Calculated properties

Task: estimate the r²SCAN result for a Zn atom (bonded to 4 O; 3.15 Å from the defect) at interstitial H (charge -1; as H on metal; nearest metals Zn at 1.6 Å, Ga at 1.8 Å, Zn at 2.4 Å, Ga at 3.0 Å and Zn at 3.1 Å) in amorphous ternary oxide containing gallium and zinc in a mole ratio of 1 to 1 (remark: such values missed their lab check; a learned potential made the glass; usually not the lowest form at this charge).
Answer: QCC C_Q for Zn-67 20.8 MHz and quadrupolar asymmetry parameter η_Q 0.78

Task: estimate the r²SCAN result for an O atom (bonded to 1 In, 1 Ga and 2 Zn; 2.77 Å from the defect) at an O vacancy (charge +2; the missing O was bonded to 2 In and 1 Ga; nearest metals Ga at 2.4 Å, In at 2.4 Å, In at 2.4 Å, Zn at 3.0 Å and In at 3.6 Å) in amorphous multicomponent oxide with In, Ga and Zn cations in a mole ratio of 1:2:1 (remark: such values missed their lab check; a learned potential made the glass).
Answer: NQCC C_Q for ¹⁷O 4.14 MHz and quadrupolar asymmetry parameter η_Q 0.89

Q: What does PBEsol on r2SCAN geometries give for cobalt diffusing by the vacancy mechanism in Ag (Fm-3m) (substitutional on the Ag site, paired with V_Ag) (remark: not checked against measurements)?
A: The 3D migration barrier is 0.87 eV, the energy of the highest solute–vacancy exchange transition state above the lowest-energy solute–vacancy pair is 0.87 eV and the impurity–vacancy binding energy (positive if attractive) is 0.02 eV.

Task: estimate the r2SCAN on HSE06 geometries result for the (V_{C}–Ge_{C}) defect complex in C (Fd-3m) (charge 0, spin 1, about D3d symmetry, nucleus: C with 4 C at 1.51 to 1.56 Å, 1.51 Å from the atom with the most spin, mean of 12 alike) (remark: in a test radical the isotropic part was over 25% off the all-electron value).
Answer: ¹³C Fermi contact term a -3.30 MHz and b(¹³C) (where A∥ = a + 2b) 0.86 MHz

Task: estimate the r²SCAN result for P-doped β-Ga2O3 (C2/m, 1.67% of Ga sites substituted, 6.3×10²⁰ cm⁻³) (neutral dopant in a periodic supercell, site coordinated by 4 O, undoped r2SCAN lattice parameters, C_s site symmetry, without SOC) (remark: not checked against measurements).
Answer: ε_F − ε_c for the undoped host with a jellium background at matched electron concentration 1.216 eV

Task: estimate the LAK on r2SCAN geometries result for a Zn atom (bonded to 4 O; 2.86 Å from the defect) at an O vacancy (charge 0; the missing O was bonded to 1 Ga and 2 Zn; nearest metals Zn at 1.3 Å, Ga at 1.6 Å, Ga at 2.8 Å, Zn at 2.9 Å and Zn at 3.4 Å) in amorphous multicomponent oxide with In, Ga and Zn cations in a mole ratio of 1:3:6 (remark: such values missed their lab check; a learned potential made the glass).
Answer: QCC C_Q for Zn-67 -20.6 MHz

Q: What does r2SCAN+rVV10 give for the reaction Et* → CH2=CH2* + H* (ligand's decomposition on a metal; following C2H6 → Et* + H) on pristine Rh(111) surface (0.99 nm² surface cell) (remark: r2SCAN+rVV10's magnetism here may be an artefact)?
A: The net charge of the reacting Rh atom from Bader analysis of the transition state is 0.06 e and the net charge of the reacting H atom from Bader analysis of the transition state is 0.02 e.

Task: estimate the r²SCAN result for the (Ga_{As}–C_{As}) defect complex in zinc-blende GaAs (charge +1, Cs symmetry, local vibrational mode: the 2nd highest of 3) (remark: the structure may be metastable in r2SCAN; the ground state's spin is unsure).
Answer: harmonic vibrational frequency shift on substituting ¹³C for the defect's ¹²C -20.9 cm^-1